Calculated properties

Calculations on K₂Ge(OH)₆ (space group R3̄, #148) with r2SCAN yield a cell volume per atom of 9.7 A^3/atom.